DFT results

monoclinic (P21/c) ZrO2 with Fe on 18.8% of the cation sites and compensating vacancies on 4.69% of the O sites, stress-free, one quasi-random Zr26Fe6O61 cell
functional: HSE06
remark: not checked against measurements; an electronic state is unsure
calculated Eg (counting any defect levels): 3.4 eV

wurtzite AlN with Hf on 4.17% of the cation sites and C on 4.17% of the anion sites, stress-free, one quasi-random Al46Hf2C2N46 cell
functional: r2SCAN+rVV10
remark: the same calculation in HSE06 missed its lab check
calculated Eg (counting any defect levels): 4.0 eV

O-deficient orthorhombic Pca2_1 ZrO2 with uncompensated vacancies on 3.12% of the O sites, stress-free, Zr32O62 cell, uniform polarization reversal through the tetragonal structure
functional: HSE06 on r2SCAN+rVV10 geometries
calculated Eg (at the transition state): 2.0 eV

periodic (101) heterostructure of rutile-structured TiO2 and SiO2, 2 and 1 cation planes in turn, stress-free, space group P21/c
functional: DD-PBE0 on r2SCAN+rVV10 geometries
remark: not checked against measurements
calculated Eg: 3.5 eV